Simulation summary

monoclinic HfO2 (P21/c), Zr on Hf's site next to interstitial O, charge -1, spin 1/2, about C1 symmetry, nucleus: O with 3 Hf at 2.05 to 2.10 Å, 4.44 Å from the atom with the most spin
functional: hybrid DFT (HSE06)
remark: this charge is never the stable one
isotropic ¹⁷O hyperfine coupling a: -5.04 MHz
axial ¹⁷O hyperfine coupling b (A∥ = a + 2b): -3.01 MHz
quadrupole coupling eQVzz/h of ¹⁷O: -0.85 MHz
field-gradient asymmetry η: 0.83
net spin on the atom (in its Voronoi cell): 0.017 electrons
net s spin on the atom (in its PAW sphere): 0.001 electrons